According to r²SCAN, V5B2C (I4/mcm) has a density of states within about 0.4 eV of the Fermi level of 0.449 states/eV per atom.
At the OFR2 level, an In substitutional on Al (site 3 of 4) in Ti3Al7 (P-1) (site fraction 1/21) shows a density of states within about 0.4 eV of the Fermi level of 0.466 states/eV per atom.
According to HSE, Ta substituting for Nb in LaNb2Al4 (I4/mmm) (1 in 8) has a density of states within about 0.4 eV of the Fermi level of 0.549 states/eV per atom.
At the r²SCAN level, a neutral Zr-site vacancy (17-fold site) in Zr5Pb3O (P63/mcm) (periodic cell with 36 atoms) shows a density of states within about 0.4 eV of the Fermi level of 0.506 states/eV per atom.
At the GGA-PBEsol level, a neutral native Ga interstitial in TiNbGaC (P63mc) (periodic cell with 32 atoms) shows a density of states within about 0.4 eV of the Fermi level of 0.371 states/eV per atom.
According to HSE, an Ag substitutional in hcp Ru (P63/mmc) (2.78% Ag substitution) has a density of states within about 0.4 eV of the Fermi level of 0.602 states/eV per atom.
According to MS-B86bl, Mg2Hf2Zr (I4/mmm) has a density of states within about 0.4 eV of the Fermi level of 0.752 states/eV per atom.
According to LDA, Si2GeSn (R-3m) has a density of states within about 0.4 eV of the Fermi level of 0.073 states/eV per atom.
According to LDA, SnTiNb2S8 (Cm) has a density of states within about 0.4 eV of the Fermi level of 0.390 states/eV per atom.
According to LDA, neutral antisite Cr on the P sublattice (6-fold site) in MgCr6P4 (P-6m2) (periodic cell with 33 atoms) has a density of states within about 0.4 eV of the Fermi level of 1.086 states/eV per atom, a spin polarisation near the Fermi level of -0.65 % and a largest spin moment on one atom of 0.242 μB.
According to EV93, a neutral interstitial N atom in Sr3CaZn2 (P4/mmm) (periodic cell with 24 atoms) has a density of states within about 0.4 eV of the Fermi level of 0.780 states/eV per atom.
According to r2SCAN+SOC, a neutral N vacancy (next to 4 Hf and 2 Ti) in HfZrTi2N4 (P4/mmm) (32-atom cell) has a density of states within about 0.4 eV of the Fermi level of 0.428 states/eV per atom.
At the r²SCAN level, Rh2PtIn (P4/mmm) shows a density of states within about 0.4 eV of the Fermi level of 0.829 states/eV per atom.
According to LDA (VWN), Ir3Rh2 (I4/mmm) has a density of states within about 0.4 eV of the Fermi level of 1.119 states/eV per atom.
According to optB88-vdW, neutral antisite Nb on the Zr sublattice in ZrNb2N3 (P-6m2) (periodic cell with 48 atoms) has a density of states within about 0.4 eV of the Fermi level of 0.304 states/eV per atom.
According to LDA, a Sn substitutional on Zn in Ca2Mg3Zn (R-3m) (site fraction 1/4) has a density of states within about 0.4 eV of the Fermi level of 0.619 states/eV per atom.
At the GGA-PBEsol level, Au8Sn (I4/mmm) shows a density of states within about 0.4 eV of the Fermi level of 0.332 states/eV per atom.
According to GGA-PBEsol, a neutral native F interstitial in PdTl2F5 (P4/mmm) (periodic cell with 32 atoms) (remark: doubtful: the k-mesh, or the interpolation on it, may be too coarse) has a density of states within about 0.4 eV of the Fermi level of 0.130 states/eV per atom.
At the GGA-PBEsol level, a C substitutional on O in La2O (P4/mmm) (site fraction 1/8) shows a density of states within about 0.4 eV of the Fermi level of 0.874 states/eV per atom.
According to MS-PBEl, a neutral Ti-site vacancy (next to 4 O) in Ti8CO4 (P-4m2) (periodic cell with 26 atoms) has a density of states within about 0.4 eV of the Fermi level of 0.625 states/eV per atom.
At the r²SCAN level, a neutral Co-site vacancy (site 1 of 2) in NbCo2Sn (Pmma) (periodic cell with 32 atoms) (remark: doubtful) shows a density of states within about 0.4 eV of the Fermi level of 0.450 states/eV per atom, a spin polarisation near the Fermi level of 60.94 %, a net spin moment of the cell of 20.91 μB and a largest spin moment on one atom of 1.460 μB.
At the WC level, a Ga substitutional on Sb in La5Sb3 (P63/mcm) (site fraction 1/12) shows a density of states within about 0.4 eV of the Fermi level of 1.062 states/eV per atom.
At the r²SCAN level, Pd2In2Ga (Cm) shows a density of states within about 0.4 eV of the Fermi level of 0.269 states/eV per atom and an energy of mixing from Pd2In3 and Pd2Ga3 in the P-3m1 structure of 43.56 meV/atom.
According to r2SCAN+SOC, an Ag substitutional on Mo in MoP2 (Cmc21) (site fraction 1/12) has a density of states within about 0.4 eV of the Fermi level of 0.210 states/eV per atom.
According to r2SCAN+SOC, a neutral Pd-site vacancy (site 1 of 4) in MgTi2Pd9 (P4/mmm) (periodic cell with 48 atoms) has a density of states within about 0.4 eV of the Fermi level of 0.537 states/eV per atom.
According to LDA, a Bi substitutional on Ge (next to 1 Ge and 4 Rh) in Y2IrRh3Ge4 (C222) (site fraction 1/12) has a density of states within about 0.4 eV of the Fermi level of 0.502 states/eV per atom.
According to SCAN, MgNi3 (P-4m2) has a density of states within about 0.4 eV of the Fermi level of 1.088 states/eV per atom.
At the vdW-DF-cx level, TaNbC2 (P-6m2) (remark: doubtful) shows a density of states within about 0.4 eV of the Fermi level of 0.393 states/eV per atom.
According to GGA-PBEsol, a Ta substitutional on Sr (17-fold site) in Sr3Zn11 (Immm) (16.7% Ta substitution) has a density of states within about 0.4 eV of the Fermi level of 0.397 states/eV per atom.
At the HSE level, a vanadium substitutional on Hf (site 2 of 2) in Hf5NbN6 (R32) (site fraction 1/20) shows a density of states within about 0.4 eV of the Fermi level of 0.240 states/eV per atom.
According to LDA, a neutral interstitial O atom in ScCoBN (P4/nmm) (periodic cell with 32 atoms) has a density of states within about 0.4 eV of the Fermi level of 0.339 states/eV per atom.
At the SG4 level, a Ga substitutional on Zn (4-fold site) in SrAu2Zn2 (Cmme) (site fraction 1/12) shows a density of states within about 0.4 eV of the Fermi level of 0.433 states/eV per atom.